Computed values

hexagonal TeZn [P6₃mc], [0001]–[1-100] shear strain: +3.38%
functional: Stillinger-Weber (force field)
elastic strain energy: 1.887 meV per atom
shear stress σs: 0.637 GPa

Cu₂SnTe₃ [Imm2], under biaxial strain of -1.6% in the (001) plane
functional: HSE12s
elastic strain energy: 2.989 meV per atom
average of the two in-plane principal stresses (tension taken as positive): -1.039 GPa

cubic BaF2 [Fm-3m], -1.6% biaxial strain in the (110) plane
functional: DFT-PBEsol
elastic strain energy: 3.238 meV per atom
average of the two in-plane principal stresses (tension taken as positive): -1.661 GPa

AsBeK₂PRb₂ [R3m], uniaxially strained by -3% along [11-20], zero transverse strain
functional: DFT (r2SCAN)
elastic strain energy: 3.116 meV per atom
uniaxial stress (tension positive): -0.959 GPa